Computed values

At the DFT (r2SCAN) level, Ba_Hf–Cu_i in monoclinic hafnium oxide (charge state -1) shows an atoms-in-molecules (AIM) charge of one hafnium atom 2.8 Å from the defect's center of 2.59 e, an atoms-in-molecules (AIM) charge of one hafnium atom 3.1 Å from the defect's center of 2.56 e, an atoms-in-molecules (AIM) charge of one oxygen atom 3.2 Å from the defect's center of -1.35 e, an atoms-in-molecules (AIM) charge of one oxygen atom 3.3 Å from the defect's center of -1.30 e, an atoms-in-molecules (AIM) charge of one oxygen atom 3.5 Å from the defect's center of -1.33 e and an atoms-in-molecules (AIM) charge of one oxygen atom 3.6 Å from the defect's center of -1.30 e.
According to r2SCAN on r2SCAN+rVV10 geometries, a Hf atom (bonded to 4 N, and to F of the surface) of intact adsorbed Hf(NEtMe)4 on fluorine-terminated (101) surface of α-cristobalite SiO2 with 4.9 F atoms/nm² (areal coverage of 0.61 per square nanometer) has a ground-state QTAIM charge of Hf of 2.36 e, a Hf Bader charge (core-hole state, incl. hole charge) of 2.35 e and a Bader electron gain ΔN of the adsorbate in response to core ionization (overestimates the transferred charge) of 0.10.
At the DFT (r2SCAN) level, the Hf_Si defect in niobium disilicide (P6222, hexagonal) shows a partial charge on hafnium from Bader analysis of 1.23 e, a μ(Hf) of 0 μ_B, a relaxation volume of 11.0 Å^3, a d_min(Hf-Si) of 2.68 Å and a d_min(Hf-Nb) of 2.74 Å.